First-principles data

KAg2 in P63/mmc, r2SCAN structure / LAK / (ρ₀λ)_a, constant mean free path 19.5 ×10⁻¹⁶ Ω m² / ρ₀λ product along c (constant mean free path approximation) 22.3 ×10⁻¹⁶ Ω m² / ρ_0λ from the directionally averaged conductivity in the constant-mean-free-path approximation 20.3 ×10⁻¹⁶ Ω m²
the aqueous cleavage of the Ge-Si bond of GeH2(OH)-SiH3 (a cluster model of SiGe) by HF2⁻, 3 further explicit waters, etchant at 1 mol/L, an alternative to the lowest path found, associative path / r2SCAN-D4/SMD//B3LYP-D4 (remark: this method missed its lab check; ωB97M-V's barriers for Ge and SiGe are far above those from measured etch rates) / Gibbs free energy of activation ΔG‡ at 25 °C for the greatest climb from the reactants or any previously reached minimum 143.6 kJ mol⁻¹
amorphous InGaZnO4 of low density (5.53 g/cm³), Zn atom (bonded to 4 O at 1.86 to 2.23 Å), defect-free, quenched sample 5 / r2SCAN with semicore states (remark: such values missed their lab check; a learned potential made the glass) / nuclear quadrupole coupling constant C_Q of ⁶⁷Zn 31.1 MHz
uncovered (111) face of rhodium, surface Rh atom (bonded to 9 Rh, and to 2 Si of the adsorbate; 0.2 Å above the adsorbate-free surface's top heavy atom) beside reacted Si2H6 (split into H2Si2 (on Rh) and 4 × H (on Rh)), coverage 1.01 per nm² / r2SCAN on r2SCAN+rVV10 geometries (remark: other products may be lower) / net Bader charge of the rhodium atom in the ground state -0.61 e / QTAIM charge of Rh in the presence of the core hole, including the hole's charge -0.58 e
In-Ga-Zn oxide (amorphous, 2:1:1 metal atomic ratio), Zn atom (bonded to 4 O; 3.95 Å from the defect) at an O vacancy holding two H (charge 0; as two H on metals; the missing O was bonded to 1 In, 1 Ga and 2 Zn; nearest metals In at 1.9 Å, Ga at 2.0 Å, Zn at 2.1 Å, Zn at 2.2 Å and Zn at 3.6 Å) / HSE06 on r2SCAN geometries (remark: such values missed their lab check; a learned potential made the glass) / nuclear quadrupole coupling constant C_Q of ⁶⁷Zn 35.8 MHz
α-germanium(II) telluride in R3m, Co incorporated on the Ge sublattice (CoGe) / r2SCAN+rVV10 with HSE06 band edges (remark: spin-orbit coupling matters here, and is left out; less sure for a partly filled d or f shell; this method missed its lab check) / (0/-) thermodynamic transition level above the valence band edge 0.06 eV / (0/-) thermodynamic transition level below the conduction band edge 0.66 eV
amorphous WO3 with 4.1 OH per nm² (a model of tungsten's native oxide), carrying the product of O-H* + Ru(EtCp)2 → O-Ru(EtCp)* + EtCpH, H2 adsorbed, 1.46 nm² cell / transition-state theory on rev-vdW-DF2//r2SCAN+rVV10 (remark: not checked against measurements; one patch of a glass that a learned potential made) / Arrhenius E_des for intact molecular desorption at 250 °C 0.24 eV / log10 of the molecular desorption rate constant in s⁻¹ at 150 °C 12.4 / log10 of the molecular desorption rate constant in s⁻¹ at 250 °C 13.0
Al2O3 (amorphous, 7.2 surface F per nm²), surface F atom (bonded to Al, and to Al of the adsorbate; 0.4 Å above the adsorbate-free surface's top heavy atom) beside intact adsorbed AlEt3, coverage 0.90 per nm² / PBEsol ΔSCF on r2SCAN+rVV10 geometries (remark: its lab check passed, but had no case like this; one small patch, and a learned potential made the glass; the surface is metastable, as it has a lower form; partly dissociated, with a bond stretched by over 18%; a bond of the surface opens) / F 1s core-level binding energy (CLBE, from the surface's pre-adsorption vacuum level, aligned to one measured peak) 693.54 eV
Ar–Y pair (neutral atoms, isolated), lowest electronic state found, head-on collision, by centre-of-mass energy / scalar-relativistic Hartree-Fock (remark: not checked against measurements) / turning-point distance for a collision energy of 1000 eV 0.547 Å / turning-point distance for a collision energy of 3000 eV 0.3738 Å
gas-phase dissociative electron attachment e⁻ + InMe(OtBu) → In(OtBu)⁻ + CH3 / ωB97M-V//ωB97X-D3(BJ) (remark: not checked against measurements) / thermochemical threshold at 0 K 0.55 eV
Kr–Te pair (neutral atoms, isolated), lowest electronic state found, classical scattering by the repulsive part of the potential, by centre-of-mass energy / scalar-relativistic r2SCAN (remark: not checked against measurements) / momentum-transfer cross section at 100 eV 5.46 Å² / momentum-transfer cross section at 300 eV 3.34 Å² / momentum-transfer cross section at 1000 eV 1.83 Å² / momentum-transfer cross section at 3000 eV 0.954 Å²
interfacial Mn in the Ir(111)/Si3N4(0001) coincidence interface (beta polymorph of Si3N4), one solute atom per 1.60 nm², matched at 25:3 surface cells, rotated by 30°, Si3N4 strained by 3.2% and 3.2% / r2SCAN (remark: this method missed its lab check; an idealized interface, with no sites tried inside the Si3N4; includes a transfer of charge that parted faces wouldn't have) / ΔW_sep per solute atom (Rice-Wang), solute on the Si3N4 fracture surface, negative for embrittlement 0.61 eV / change in Griffith work of interfacial separation due to the solute, per unit area, solute on the Si3N4 free surface after cleavage 0.06 J/m²
the aqueous conversion of [Co(CH2N5)(H2O)5]⁺ (octahedral, quartet, ligand bound by 1 ring N) to [Co(CH2N5)(H2O)4]⁺ (trigonal bipyramidal, quartet, ligand bound by 1 ring N), balanced by liquid water; ligand, in any protonation state: 5-aminotetrazolate / LC-ωPBE-D3(BJ)/SMD//B3LYP-D4 with no outer waters (remark: not checked against measurements) / ΔG°(25 °C) 15.0 kJ mol⁻¹
sphalerite zinc telluride, Ru incorporated on the Zn sublattice (RuZn) / DD-RSH-CAM (remark: spin-orbit coupling matters here, and is left out; less sure for a partly filled d or f shell; a charge may not be stable) / (2+/+) thermodynamic transition level above the valence band edge 0.04 eV / (2+/+) thermodynamic transition level below the conduction band edge 2.77 eV
reaction Ru(tmm)(CO)3* → Ru(tmm)(CO)2* + CO* on Ru/Si-terminated CsCl-type RuSi(110), tmm: trimethylenemethane / harmonic transition-state theory on RPBE//rev-vdW-DF2 (remark: the saddle is mainly another motion than the bond's breaking; the reactant is unbound in this method, so this means little) / log10 of the rate constant of the forward reaction in s⁻¹ at 200 °C -3.2 / log10 of the rate constant of the forward reaction in s⁻¹ at 300 °C -0.6 / log10 of the rate constant of the forward reaction in s⁻¹ at 400 °C 1.2
4H-carborundum in P63mc, H in an interstitial position (H(i)), 4H polytype, charge 0, spin 1/2, about C3v symmetry, nucleus: Si with 4 C at 1.88 to 1.89 Å, 2.48 Å from the atom with the most spin, mean of 3 alike / HSE06 (remark: this charge is never the stable one) / atomic spin population (Voronoi partitioning) 0.004 electrons / s-orbital spin population in the atom's PAW sphere 0.002 electrons / l = 1 component of the spin population in the atom's PAW sphere 0.002 electrons / atomic d spin population ρ_d (PAW sphere) -0.001 electrons